| Formula | Space group | Case | Functional | Remark | Theoretical VBM–CBM gap [eV] |
|---|---|---|---|---|---|
| hexagonal MoN<sub>2</sub> (molybdenum nitride) | P-6m2 | P = 8 GPa | r2SCAN | - | 1.1 |
| tetragonal Au<sub>2</sub>Cu<sub>2</sub>SnSb (gold copper tin antimonide) | I4mm | +1% (001) biaxial strain | HSE06 | - | 0.0 |
| tetragonal Cu<sub>2</sub>ZnSnS<sub>4</sub> (copper zinc tin sulfide) | I-4 | uniaxial strain ∥ [001]: +3%, transverse dimensions constant | HSE06 | - | 1.4 |
| cubic YSc<sub>3</sub>S<sub>4</sub> (yttrium scandium sulfide) | Pm-3m | - | HSE06 | - | 0.0 |
| orthorhombic WO<sub>2</sub>F<sub>2</sub> | Pmc2<sub>1</sub> | - | vdW-DF2 | - | 2.3 |
| orthorhombic Cu<sub>2</sub>SnGeO<sub>6</sub> | Pmm2 | - | HISS | not the ground state | 3.3 |
| orthorhombic Fe-Zn-Ga-Al compound Fe<sub>2</sub>ZnGaAl<sub>2</sub> | Amm2 | - | PBEsol | - | 0.0 |
| rhombohedral Li<sub>2</sub>SnGeBr<sub>6</sub> | R3 | - | PBEsol | - | 2.4 |
| orthorhombic Sc-Nb-Mo-Ga compound ScNbMoGa | Cmm2 | - | HSE06 | - | 0.0 |
| tetragonal Al<sub>3</sub>N<sub>2</sub>As | I-4m2 | - | HSE06 | doubtful | 0.2 |
| orthorhombic CsCdCuSe<sub>2</sub> (cesium cadmium copper selenide) | Cmme | - | HSE06 | - | 2.7 |
| tetragonal CaGa<sub>2</sub>SiN<sub>4</sub> | I-42m | - | TASK | - | 2.9 |
| tetragonal Zn<sub>2</sub>SnS<sub>4</sub> (zinc tin sulfide) | I-4 | constrained to the Zn<sub>2</sub>SnSe<sub>4</sub> lattice | RS-DDH | - | 2.5 |
| hexagonal ordered ScTe<sub>0.5</sub>Se<sub>0.5</sub> | P-6m2 | - | HSEsol | - | 0.0 |
| monoclinic ordered In<sub>0.75</sub>Al<sub>0.25</sub>N | Cm | - | HSE06 | - | 1.0 |
| monoclinic MoO<sub>2</sub>I<sub>2</sub> | C2/c | P = 2 GPa | PBEsol+DMFT | - | 0.0 |
| tetragonal CuAuIn<sub>2</sub>Te<sub>4</sub> (copper gold indium telluride) | I-4 | - | N12 | - | 0.0 |
| rhombohedral LiSbTe<sub>2</sub> | R-3m | - | M06-SX | - | 1.3 |
| tetragonal Mg<sub>5</sub>ZnO<sub>6</sub> (magnesium zinc oxide) | P4/mmm | P = 3 GPa | HSE06 | - | 4.8 |
| monoclinic Cd<sub>3</sub>HgSSe<sub>2</sub>Te | Cm | - | LAK | - | 0.9 |
| monoclinic Ca-Mg-La compound Ca<sub>3</sub>Mg<sub>3</sub>La<sub>4</sub> | P2/m | - | HISS | - | 0.0 |
| tetragonal Pb<sub>6</sub>CdSe<sub>7</sub> (lead cadmium selenide) | I4/mmm | +1% (110) biaxial strain | rMGGAC | - | 1.0 |
| HfNbW2C4 | Pmm2 | - | HSE06 | - | 0.0 |
| Ga3Al4P3As4 | R3m | on the lattice of In3Al4P3As4 | LDA | - | 0.6 |
| orthorhombic GaAl<sub>3</sub>N<sub>3</sub>P | Amm2 | uniaxial [010] strain of -0.5% | r²SCANh | - | 0.5 |
| trigonal Cd<sub>5</sub>SnS<sub>4</sub>Te<sub>2</sub> | P3m1 | constrained to the Cd<sub>5</sub>ZnS<sub>4</sub>Te<sub>2</sub> lattice | vdW-DF3-opt1 | doubtful: the gap is so narrow that the bands may be crossed or inverted | 0.1 |
| Sr2MgTeO6 | C2/m | - | r2SCAN | - | 3.5 |
| Cd7S6Se | R3m | - | PBEsol+D3(BJ) | - | 0.7 |
| orthorhombic Al<sub>3</sub>GaInN<sub>5</sub> (aluminum gallium indium nitride) | Imm2 | constrained to the Sc<sub>3</sub>GaInN<sub>5</sub> lattice | HSEsol+SOC | - | 2.0 |
| orthorhombic Sn<sub>4</sub>Se<sub>2</sub>STe | Cmmm | constrained to the Pb<sub>4</sub>Se<sub>2</sub>STe lattice | r2SCAN | - | 0.0 |
| triclinic HfSe<sub>2</sub>Cl<sub>2</sub> | P-1 | - | HLE17 | - | 1.7 |
| rhombohedral CaBiO<sub>3</sub> (calcium bismuth oxide) | R3 | P = 15 GPa | PBEsol | - | 2.1 |